K₂CdSn (Cmcm)
functional: r²SCAN
lattice constant a: 10.93 Å
lattice constant b: 8.596 Å
lattice constant c: 6.442 Å

SnGe₂Se₂Te (Cmc2₁), (110) slab, 5.7 Å thick layer
functional: r²SCAN
computed smallest direct gap: 1.526 eV